DFT results

Cu7Ag3(110) slab in #123, 6.0 Å slab by r²SCAN => surface energy 1.39 J/m²
Hf4NiGe in I422 by r²SCAN-L => density of states within about 0.2 eV of the Fermi level 1.155 states/eV per atom
PdLa3(110) slab in #63, 7.3 Å slab by r²SCAN => density of states within about 0.4 eV of the Fermi level 1.399 states/eV per atom
Ni2PtFe in #139 by HSE => magnetic moment 1.34 μB per atom
MgAgCu in P4/nmm, Fe substituting for Cu, 1 in 8 by r²SCAN => density of states within about 0.4 eV of the Fermi level 0.322 states/eV per atom, spin polarisation near the Fermi level -17.21 %, net spin moment of the cell 2.818 μB, largest spin moment on one atom 3.050 μB
SnNb2Hf(010) slab in #11, 5.4 Å slab by HSE (remark: doubtful: it includes the strain energy of another functional's geometry) => surface energy 2.12 J/m²
La3Pt2NiZnSn2 in Amm2, (110) surface, 7.8 Å film by vdW-DF2 (remark: doubtful: the average over energy may be far from the value at the Fermi level itself, and can even change the other way) => density of states within about 0.2 eV of the Fermi level 0.616 states/eV per atom
A15 niobium-germanium in #223, Re_Nb, 1 out of 24 by optB88-vdW (remark: doubtful: it includes the strain energy of another functional's geometry) => substitution energy 0.01 eV
α-nickel molybdate, Mg_Mo (site 1 of 2), 1 out of 4 by GGA-PBEsol => net spin moment of the cell 6 μB, largest spin moment on one atom 1.486 μB
chalcopyrite silver thiogallate, W_Ga, 1 out of 10 by v2-sregTM => net spin moment of the cell 1.034 μB, largest spin moment on one atom 0.662 μB
AlGeTe3 in #162 by r²SCAN-L (remark: doubtful: it includes the strain energy of another functional's geometry) => formation energy -0.29 eV per atom
In2NP in #8, neutral O_i, 36-atom cell, μ_i = μ_i(pure element) by MACE-MPA-0 (machine-learned potential) (remark: doubtful) => formation energy -1.83 eV
SrCu4Sn2 in I4/mcm, (101) surface, 5.6 Å film by r²SCAN => density of states within about 0.2 eV of the Fermi level 0.506 states/eV per atom
TiAgCu3Te4 in #23 by r²SCAN => formation energy -0.35 eV per atom
Al3GaHf2 in #166, neutral Al_Hf, 24-atom cell, μ_i = μ_i(pure element) by rev-vdW-DF2 (remark: doubtful: it includes the strain energy of another functional's geometry) => formation energy 1.71 eV
CuAu2(010) slab in #62, 6.0 Å slab by GGA-PBEsol (remark: doubtful) => density of states within about 0.2 eV of the Fermi level 0.332 states/eV per atom
thorium nitride iodide in #129, ultrathin sheet, 1L by SevenNet-0+D3(BJ) (machine-learned potential) => cleavage energy 0.32 J/m²
fergusonite lanthanum niobate, Sr_La, 1 out of 4 by BEEF-vdW (remark: doubtful: it includes the strain energy of another functional's geometry) => substitution energy 3.64 eV
Sn4Pt2Mn in #166 by GGA-PBEsol => lowest optical phonon at the zone centre (negative if imaginary) 51.69 cm⁻¹
ZnCsAs(11-20) slab in #187, 8.4 Å slab by r²SCAN => ionization energy 3.38 eV
In6Rh5 in #71, Pb_In (12-fold site), dopant: Pb, 16.7% by HISS => density of states within about 0.4 eV of the Fermi level 0.300 states/eV per atom
GeSi2C2Sn in P63mc by r²SCAN => lattice constant a 3.496 Å, lattice constant c 17.65 Å
Zn3RhCa2 in #166, neutral Rh_Ca, 24-atom cell, μ_i = μ_i(pure element) by LAK (remark: doubtful: it includes the strain energy of another functional's geometry) => formation energy -0.16 eV
molybdenum mononitride in #194 by r²SCAN => density of states within about 0.4 eV of the Fermi level 0.413 states/eV per atom